monoclinic C4H14CdCl4N2 (No. 14) by r2SCAN+rVV10 -> density of states effective mass of holes 5.0 m0, effective density of states for holes at T = 300 K 2.8e+20 cm⁻³, energy offset between the first and second valence bands 0.00 eV
monoclinic N4 Np1 Sr4 (No. 12) by r2SCAN+rVV10 -> density of states effective mass of holes 1.3 m0, effective density of states for holes at T = 300 K 3.9e+19 cm⁻³, valence-band separation E_v1 − E_v2 within the VBM spin channel 0.87 eV
orthorhombic Cl1 Ga1 Se1 (No. 31) by r2SCAN+rVV10 -> density of states effective mass of holes 5.0 m0, effective density of states for holes at T = 300 K 2.8e+20 cm⁻³, energy offset between the first and second valence bands 0.00 eV
monoclinic Al1 Bi2 Cl1 S4 (No. 12) by r2SCAN+rVV10 -> density of states effective mass of holes 1.0 m0, effective density of states for holes at T = 300 K 2.6e+19 cm⁻³, energy offset between the first and second valence bands 0.22 eV
triclinic PbC4NH5S2 (No. 2) by r²SCAN -> density of states effective mass of holes 1.9 m0, effective density of states for holes at T = 300 K 6.8e+19 cm⁻³, energy offset between the first and second valence bands 0.71 eV
monoclinic As1 Rh1 S4 (No. 12) by r2SCAN+rVV10 -> density of states effective mass of holes 4.4 m0, effective density of states for holes at T = 300 K 2.3e+20 cm⁻³, energy offset between the first and second valence bands 0.17 eV
monoclinic C2H4NaO6P (No. 13) by r2SCAN+rVV10 -> density of states effective mass of holes 13 m0, effective density of states for holes at T = 300 K 1.2e+21 cm⁻³, energy offset between the first and second valence bands 0.00 eV
monoclinic Br4 Ca1 Ge1 (No. 12) by r2SCAN+rVV10 -> density of states effective mass of holes 2.3 m0, effective density of states for holes at T = 300 K 8.6e+19 cm⁻³, energy offset between the first and second valence bands 1.07 eV
monoclinic Si1 Te1 (No. 5) by r2SCAN+rVV10 -> density of states effective mass of holes 1.2 m0, effective density of states for holes at T = 300 K 3.3e+19 cm⁻³, energy offset between the first and second valence bands 0.87 eV
C6H4KNO3 (P21/c) by r2SCAN+rVV10 -> density of states effective mass of holes 17 m0, effective density of states for holes at T = 300 K 1.8e+21 cm⁻³, energy offset between the first and second valence bands 0.00 eV
ZrTeS4 (Pmn21) by r2SCAN+rVV10 -> density of states effective mass of holes 1.5 m0, effective density of states for holes at T = 300 K 4.8e+19 cm⁻³, energy offset between the first and second valence bands 0.00 eV
orthorhombic Ag1 Br1 H1 (No. 69) by r2SCAN+rVV10 -> density of states effective mass of holes 4.5 m0, effective density of states for holes at T = 300 K 2.4e+20 cm⁻³, energy offset between the first and second valence bands 0.00 eV
monoclinic Br1 Li1 O2 Te1 (No. 11) by r2SCAN+rVV10 -> density of states effective mass of holes 1.2 m0, effective density of states for holes at T = 300 K 3.5e+19 cm⁻³, energy offset between the first and second valence bands 0.73 eV
monoclinic F2 O1 Sn2 (No. 12) by r2SCAN+rVV10 -> density of states effective mass of holes 2.4 m0, effective density of states for holes at T = 300 K 9.4e+19 cm⁻³, energy offset between the first and second valence bands 0.33 eV
monoclinic Cl1 Er1 H2 O2 (No. 11) by r2SCAN+rVV10 -> density of states effective mass of holes 2.1 m0, effective density of states for holes at T = 300 K 7.4e+19 cm⁻³, energy offset between the first and second valence bands 0.15 eV
orthorhombic ordered TiI1.5Br0.5 (No. 31) by r2SCAN+U+rVV10 -> density of states effective mass of holes 10 m0, effective density of states for holes at T = 300 K 7.9e+20 cm⁻³, valence-band separation E_v1 − E_v2 within the VBM spin channel 0.01 eV
triclinic Ba1 F12 Rh2 (No. 2) by r2SCAN+rVV10 -> density of states effective mass of holes 17 m0, effective density of states for holes at T = 300 K 1.7e+21 cm⁻³, valence-band separation E_v1 − E_v2 within the VBM spin channel 0.00 eV
monoclinic Ga1 Se2 (No. 6) by r2SCAN+rVV10 -> density of states effective mass of holes 1.4 m0, effective density of states for holes at T = 300 K 4.3e+19 cm⁻³, energy offset between the first and second valence bands 1.24 eV
monoclinic Mn2 O6 Pd1 (No. 12) by r2SCAN+U+rVV10 -> density of states effective mass of holes 3.5 m0, effective density of states for holes at T = 300 K 1.7e+20 cm⁻³, valence-band separation E_v1 − E_v2 within the VBM spin channel 0.10 eV
GdSbBr6 (C2) by r2SCAN+rVV10 -> density of states effective mass of holes 3.2 m0, effective density of states for holes at T = 300 K 1.5e+20 cm⁻³, valence-band separation E_v1 − E_v2 within the VBM spin channel 0.74 eV, E_VBM − E_VBM(opposite spin) 0.01 eV
Sn4TeS3 (Pm) by r2SCAN+rVV10 -> density of states effective mass of holes 1.2 m0, effective density of states for holes at T = 300 K 3.3e+19 cm⁻³, energy offset between the first and second valence bands 0.73 eV
monoclinic ordered PtTe0.5Se1.5 (No. 12) by r2SCAN+rVV10 -> density of states effective mass of holes 2.1 m0, effective density of states for holes at T = 300 K 7.5e+19 cm⁻³, energy offset between the first and second valence bands 0.28 eV
triclinic Br8 In2 Ta1 (No. 2) by r2SCAN+rVV10 -> density of states effective mass of holes 4.3 m0, effective density of states for holes at T = 300 K 2.2e+20 cm⁻³, valence-band separation E_v1 − E_v2 within the VBM spin channel 1.29 eV
Sr2SnI6 (C2/m) by r2SCAN+rVV10 -> density of states effective mass of holes 1.9 m0, effective density of states for holes at T = 300 K 6.4e+19 cm⁻³, energy offset between the first and second valence bands 0.89 eV
orthorhombic Al1 In1 S2 Se1 (No. 36) by r2SCAN+rVV10 -> density of states effective mass of holes 2.0 m0, effective density of states for holes at T = 300 K 7e+19 cm⁻³, energy offset between the first and second valence bands 0.21 eV
orthorhombic Na2S·5H2O (No. 63) by r2SCAN+rVV10 -> density of states effective mass of holes 10 m0, effective density of states for holes at T = 300 K 8.4e+20 cm⁻³, energy offset between the first and second valence bands 0.00 eV
monoclinic Cl7 Mo3 Se1 (No. 8) by r2SCAN+U+rVV10 -> density of states effective mass of holes 13 m0, effective density of states for holes at T = 300 K 1.2e+21 cm⁻³, valence-band separation E_v1 − E_v2 within the VBM spin channel 0.03 eV
monoclinic C5H5CuN6O (No. 14) by r2SCAN+rVV10 -> density of states effective mass of holes 4.2 m0, effective density of states for holes at T = 300 K 2.2e+20 cm⁻³, energy offset between the first and second valence bands 0.00 eV
orthorhombic Ge2 Se1 Sn1 Te2 (No. 36) by r2SCAN+rVV10 -> density of states effective mass of holes 1.5 m0, effective density of states for holes at T = 300 K 4.4e+19 cm⁻³, energy offset between the first and second valence bands 0.15 eV
monoclinic Br6 Co1 Sn1 (No. 15) by r2SCAN+U+rVV10 -> density of states effective mass of holes 9.0 m0, effective density of states for holes at T = 300 K 6.8e+20 cm⁻³, valence-band separation E_v1 − E_v2 within the VBM spin channel 0.00 eV
monoclinic Ga1 H8 Li1 N4 (No. 14) by r2SCAN+rVV10 -> density of states effective mass of holes 12 m0, effective density of states for holes at T = 300 K 1e+21 cm⁻³, energy offset between the first and second valence bands 0.00 eV
monoclinic C2H8CoMoN2O4 (No. 14) by r2SCAN+rVV10 -> density of states effective mass of holes 7.1 m0, effective density of states for holes at T = 300 K 4.8e+20 cm⁻³, valence-band separation E_v1 − E_v2 within the VBM spin channel 0.00 eV, E_VBM − E_VBM(opposite spin) 0.40 eV